Calculated properties

* Sn on Pd's site in amorphous Pd80Si20, mean over sites: DFT (r2SCAN) (remark: not checked against measurements; a learned potential made the glass; sites were chosen for an easy hop of the host's atom) ΔE‡ for the hop into a neighboring Pd vacancy 0.18 eV